Task: estimate the ωB97M-V/SMD//B3LYP-D4 with no outer waters result for the aqueous [Pt(C2H3O2)(OH)(H2O)2] complex (square planar, singlet, ligand bound by 1 carboxyl O; ligand, in any protonation state: acetate).
Answer: ligand carboxyl O–Pt Wiberg bond order 0.34, Wiberg bond order of the Pt–hydroxide bond 0.51, minimum Pt–water Wiberg bond order 0.34 and largest Pt–water Wiberg bond order 0.39